Q: What does r²SCAN+U shifted to the HSE06 gap give for BaGdCuFeO$_5$ [P4mm, tetragonal]?
A: The static refractive index n(0) is 2.21, the clamped-ion dielectric permittivity ε(∞) is 4.89, the optical constant n at 589 nm is 2.34, the birefringence Δn at long wavelengths is 0.235, the double refraction for 589 nm light is 0.350 and the Abbe number (ν$_d$) is 9.8.

Q: What does r²SCAN give for Ca2Co12Si7 [P-6]?
A: The V/N is 12.4 A^3/atom.